{"formula": "Ti2Co4IrPt", "sg": "P4/mmm", "xc": "r²SCAN", "ΔH_f [eV atom⁻¹]": -0.39}
{"formula": "Ca2RuCu3O6", "sg": "C2/m", "xc": "optPBE-vdW", "remark": "doubtful: it includes the strain energy of another functional's geometry", "ΔH_f [eV atom⁻¹]": -1.69}
{"formula": "FePt6Zn", "sg": "P4/mmm", "xc": "GGA-PBEsol", "average volume per atom [Å³/atom]": 14.4}
{"formula": "Ta2NbSiC4", "sg": "P3m1", "xc": "GGA-PBEsol", "elastic modulus C33 [GPa]": 322.9, "elastic modulus C44 [GPa]": 54.45, "Poisson's ratio (Voigt–Reuss–Hill average)": 0.343, "longitudinal sound velocity v_l (polycrystalline) [km/s]": 6.069, "speed of sound (shear waves, polycrystal) [km/s]": 2.970, "elastic-constant Debye temperature T_D [K]": 423.0}
{"formula": "Sc2ZrO", "sg": "P63/mmc", "xc": "LDA", "ΔH_f [eV atom⁻¹]": -1.81}
{"formula": "Sr4Ru2CoNiSi4", "sg": "Fmm2", "xc": "HSE06", "theoretical E_gap [eV]": 0.00}
{"formula": "MgCd2Cu2O5", "sg": "Cm", "xc": "LDA", "remark": "not the ground state", "theoretical E_gap [eV]": 0.00}
{"formula": "Ga4Al3P3As4", "sg": "Imm2", "xc": "r²SCAN", "average volume per atom [Å³/atom]": 21.7}
{"formula": "Na5HCl4", "sg": "I4/mmm", "xc": "AM05", "theoretical E_gap [eV]": 3.61}
{"formula": "Ni2Sn3", "sg": "P-3m1", "case": "keeping the Ni2In3 lattice", "xc": "GGA-PBEsol", "near-Fermi-level density of states (DOS, window half-width ≈ 0.2 eV) [states/eV per atom]": 0.495}
{"formula": "IrMoO5", "sg": "Pmma", "xc": "HSE06", "remark": "doubtful: it includes the strain energy of another functional's geometry", "ΔH_f [eV atom⁻¹]": -1.19}
{"formula": "Y3Rh2ZnAu2", "sg": "Ama2", "case": "+3% shear strain between [100] and [001]", "xc": "PET-MAD-S 1.6 (machine-learned potential)", "strain-induced change in total energy [meV per atom]": 2.481, "τ [GPa]": 1.280}
{"formula": "Mn5S6", "sg": "P-31c", "xc": "HSE06", "remark": "not the ground state", "magnetic moment per atom [Bohr magnetons per atom]": 2.09}
{"formula": "As2STe2", "sg": "R-3m", "case": "keeping the Sc2STe2 lattice", "xc": "SCAN", "theoretical E_gap [eV]": 0.64}
{"formula": "BaAuP", "sg": "P-6m2", "xc": "LDA (VWN)", "near-Fermi-level density of states (DOS, window half-width ≈ 0.2 eV) [states/eV per atom]": 0.135}
{"formula": "In4GaAs5", "sg": "I-4", "xc": "GGA-PBEsol", "elastic modulus C44 [GPa]": 37.95, "Poisson's ratio (Voigt–Reuss–Hill average)": 0.287, "empirically estimated Vickers hardness [GPa]": 4.340, "longitudinal sound velocity v_l (polycrystalline) [km/s]": 4.161, "speed of sound (shear waves, polycrystal) [km/s]": 2.274, "elastic-constant Debye temperature T_D [K]": 251.7}